Computed values

DFT-LDA gives MgK<sub>2</sub>H<sub>3</sub>F in Immm (remark: doubtful: it includes the strain energy of another functional's geometry) a formation energy of -1.20 eV per atom.
GGA-PBEsol gives Sr8Ir4CoPt3 in R3m a formation energy of -0.33 eV per atom.
vdW-DF2 predicts that Mo<sub>5</sub>Ta<sub>3</sub> in I4/mmm (remark: doubtful: it includes the strain energy of another functional's geometry) has a formation energy of -0.11 eV per atom.
SOGGA11 gives Nb<sub>2</sub>Zr<sub>2</sub>C<sub>3</sub> in C2/m a formation energy of -1.04 eV per atom.
MS-PBEl gives Pd<sub>4</sub>Ti<sub>3</sub> in I4/mmm (remark: doubtful: it includes the strain energy of another functional's geometry) a formation energy of -0.62 eV per atom.
rev-vdW-DF2 predicts that GaIn<sub>2</sub>TeSe<sub>2</sub> in Cm has a formation energy of -0.42 eV per atom.
HSE06 hybrid DFT gives Ga<sub>4</sub>Ir<sub>5</sub>Ru in P4/mmm (remark: doubtful: it includes the strain energy of another functional's geometry) a formation energy of -0.39 eV per atom.
WC predicts that GaNi<sub>2</sub>Si in P4/mmm (remark: doubtful: it includes the strain energy of another functional's geometry) has a formation energy of -0.43 eV per atom.
r2SCAN meta-GGA gives Heusler GaPd<sub>2</sub>Sc a formation energy of -0.90 eV per atom.
r²SCAN+rVV10 predicts that Ti<sub>2</sub>NbSe<sub>6</sub> in C2/m has a formation energy of -1.18 eV per atom.
r²SCAN+SOC gives GaPtZr<sub>4</sub> in I422 (remark: doubtful: it includes the strain energy of another functional's geometry) a formation energy of -0.67 eV per atom.
MACE-MPA-0 (machine-learned potential) predicts that RbCsO<sub>2</sub>Cl in Cm has a formation energy of -1.43 eV per atom.
r²SCAN+rVV10 predicts that NbRu2NiAl2 in Amm2 has a formation energy of -0.59 eV per atom.
GGA-PBEsol gives InRh<sub>5</sub>Ta<sub>4</sub> in P4/mmm a formation energy of -0.47 eV per atom.
r2SCAN meta-GGA predicts that Sb<sub>2</sub>OS<sub>2</sub> in Cmc2<sub>1</sub> has a formation energy of -0.58 eV per atom.
HSE06 hybrid DFT gives Ag<sub>2</sub>MgGeSe<sub>4</sub> in I-4 (remark: doubtful: it includes the strain energy of another functional's geometry) a formation energy of -0.57 eV per atom.
HSE06 hybrid DFT gives PbMg<sub>2</sub>S<sub>3</sub> in P-3m1 a formation energy of -1.19 eV per atom.
MS1 predicts that AgPt<sub>2</sub>IrO<sub>6</sub> in R3 has a formation energy of -0.25 eV per atom.
r2SCAN meta-GGA predicts that Zn<sub>2</sub>HfSc in P4/mmm has a formation energy of -0.32 eV per atom.
PET-OMAD-S (machine-learned potential) predicts that Mo<sub>2</sub>W<sub>3</sub>Ge<sub>2</sub>Si<sub>8</sub> in C2/m has a formation energy of -0.41 eV per atom.
HSE06 hybrid DFT predicts that TiPtS4 in I41md (remark: doubtful: it includes the strain energy of another functional's geometry) has a formation energy of -0.66 eV per atom.
HSE06 hybrid DFT predicts that Ta2PtPd4 in C2/m (remark: doubtful: it includes the strain energy of another functional's geometry) has a formation energy of -0.65 eV per atom.
PET-OMat-S (machine-learned potential) gives Ni<sub>4</sub>NbTi<sub>3</sub> in I4mm a formation energy of -0.30 eV per atom.
rVV10 predicts that an atomically thin sheet of PtMnSe<sub>4</sub> in C2/m (1L nanosheet) (remark: not the ground state) has a formation energy of -0.25 eV per atom.
DFT-LDA predicts that FeHf<sub>4</sub>Si in P4/mcc (remark: doubtful: it includes the strain energy of another functional's geometry) has a formation energy of -0.45 eV per atom.
optPBE-vdW predicts that Y<sub>3</sub>NdS<sub>6</sub> in P2<sub>1</sub>/m (remark: doubtful: it includes the strain energy of another functional's geometry) has a formation energy of -2.31 eV per atom.
HSE06 hybrid DFT predicts that Y3PdAl5 in P-62m (remark: doubtful: it includes the strain energy of another functional's geometry) has a formation energy of -0.78 eV per atom.
r²SCAN+D3(BJ) predicts that W<sub>3</sub>TaSe<sub>8</sub> in Pmm2 has a formation energy of -0.68 eV per atom.
vdW-DF2 predicts that CoNiZn2 in Fm-3m (remark: doubtful: it includes the strain energy of another functional's geometry) has a formation energy of -0.07 eV per atom.
r²SCAN+D3(BJ)-ATM predicts that MoW<sub>2</sub>Ta in P4mm has a formation energy of -0.11 eV per atom.
DFT-LDA predicts that LiNaTe in Pnma (remark: doubtful: it includes the strain energy of another functional's geometry) has a formation energy of -1.01 eV per atom.
rev-vdW-DF2 gives ordered TaSe<sub>0.25</sub>S<sub>1.75</sub> in Pm a formation energy of -1.15 eV per atom.